Q: What does DFT-r2SCAN give for YNiSi3 in No. 65?
A: The density is 4.74 g/cm³, the cohesive energy is 5.26 eV/atom and the states at Fermi level is 0.244 per eV per atom.